DFT results

FrLi2As (010) (Pmmn), film 14.1 angstroms in thickness | r2SCAN | ionization energy 2.70 eV
tellurium (010) (P212121), film 17.0 angstroms in thickness | HISS+SOC | ionization energy 4.93 eV; vs experiment: Te (P3121): ionisation energy = 4.9 eV (photoemission threshold)
Rb3Mn2Br7 (100) (I4/mmm), film 7.9 angstroms in thickness | r2SCAN (remark: not the ground state) | ionization energy 4.81 eV
ordered Hf0.25Zr0.75S2 (R-3m), freestanding sheet, 2L | TASK | ionization energy 6.91 eV
Ge2SnF8, neutral Sn_Ge defect in a sheet, supercell size: 33 atoms | PBEsol (remark: doubtful) | ionization energy 6.85 eV
WMoS3Se (Pmc21), sheet, 1 layer | HSE06+D3 (remark: doubtful) | ionization energy 6.25 eV
Ca2NBr (R-3m), (11-20) surface, 5.5 Å film | rSCAN | ionization energy 3.00 eV
AgAuAl2O4 (11-20) (P-6m2), film 4.3 angstroms in thickness | mBEEF | ionization energy 4.65 eV
BaSe2S (100) (P-421m), film 14.1 angstroms in thickness | r2SCAN | ionization energy 5.20 eV
InGa2AlP4 (P3m1), (11-20) surface, 9.8 Å film | HSE06 | ionization energy 5.90 eV
strontium sulphite (010) (P21/m), film 5.3 angstroms in thickness | PBEsol | ionization energy 5.90 eV
GaAlTe3 (Cc), (010) surface, 12.6 Å film | HSE06 | ionization energy 5.43 eV
scandium triiodide, freestanding sheet | AM05 | ionization energy 6.08 eV
Pb4CdS5 (100) (Immm), film 8.2 angstroms in thickness | HSE06 | ionization energy 5.13 eV
Al2O3 (P21/c), (001) surface, 10.1 Å film | PBEsol | ionization energy 7.44 eV
Rb2CdSnCl6 (10-10) (R-3), film 8.7 angstroms in thickness | rVV10 | ionization energy 6.42 eV